Simulation summary

According to DFT-r2SCAN, monoclinic C6Cs2LiMnN6 in No. 12 has a hole effective density of states (Nv) at 300 K of 1.1e+20 cm^-3, a separation of the two highest valence bands in the VBM spin channel of 2.41 eV and a depth of the opposite-spin valence-band top below the VBM of 1.13 eV.
At the r2SCAN+U level, GdFeO3-type BiMnO3 shows a hole effective density of states (Nv) at 300 K of 2.2e+20 cm^-3, a separation of the two highest valence bands in the VBM spin channel of 0.07 eV and a depth of the opposite-spin valence-band top below the VBM of 0.59 eV.
At the r2SCAN+U+rVV10 level, tetragonal Cl5CoFr2 in No. 107 shows a hole effective density of states (Nv) at 300 K of 4.4e+19 cm^-3, a separation of the two highest valence bands in the VBM spin channel of 0.15 eV and a depth of the opposite-spin valence-band top below the VBM of 0.12 eV.